Computed values

At the r2SCAN+rVV10 level, the reaction Si-O + H2O → Si-OH + H-O of one molecule with one Si-O bond in MgSiO3 glass (attack on Si in one SiO4 unit, breaking a representative 1.61 Å bond to O with 1 Si and 3 Mg neighbors at 82°, 99° and 113° to that bond) (remark: a learned potential made the glass; other bonds change too) shows a zero-point vibrational energy correction for the pre-reactive complex with respect to the separated molecule and glass of 0.12 eV.